DFT results

| compound | system | functional | remark | adsorption energy (negative if bound) [eV] |
|---|---|---|---|---|
| HfCl4 on hydroxylated m-HfO2(-111) (2.3 terminal OH, 2.3 bridging OH, 2.3 H2O per nm²) | adsorbed without dissociation, 0.76/nm² | RPA@PBEsol//r2SCAN+rVV10 | not checked against measurements; a bond of the surface opens | -2.55 |
| acetone adsorbed on amorphous SiO2 with 4.1 Si-CH3 per nm² | adsorbed without dissociation, 0.69/nm² | rev-vdW-DF2//r2SCAN+rVV10 | not checked against measurements; one small patch, and a learned potential made the glass; at best metastable, as a reacted form is lower in r2SCAN+rVV10 | -0.47 |